First-principles data

With Boltzmann equation in PET-MAD, on a structure that the potential relaxed and DFT didn't, we obtain for tetragonal YAsO4 in I41/amd (temperature: 300, grain: 20) a κC/(κP + κC) at 300 K (phonon BTE, ML potential) of 3 %, a relative weight of the four-phonon channel in the scattering of phonons that carry heat, from MLIP-based Boltzmann transport at 300 K of 6 %, a Λ at κ_cum/κL = 0.5 (MLP-based phonon BTE, 300 K) of 35.3 nm and a direction-averaged κL for 20 nm grains at 300 K from the phonon BTE with an MLIP of 5.54 W/(m·K).

With BEEF-vdW, we obtain for tetragonal CsNbWO6 in P41 a volume of 16.5 A^3/atom.